{"compound": "aluminum nitride (AlN)", "space_group": "P6_3mc", "system": "cleavage along a (10-10) plane decorated with He interstitials, wurtzite, 1.62 He atoms/nm² (1 per 4 primitive surface cells), charge-neutral supercell, cleaved across an interlayer spacing of 1.79 Å, both faces terminated by Al and N", "method": "HSE06 on r2SCAN geometries", "remark": "not checked against measurements; may depend on the slab's thickness", "change in the relaxed work of separation per He atom (its segregation energy from the crystal to the new surface, negative if it embrittles) [eV]": -2.14, "relative change in the relaxed work of separation (from the pure crystal's) [%]": -11.9, "relaxed work of separation (both faces together) [J/m²]": 4.12}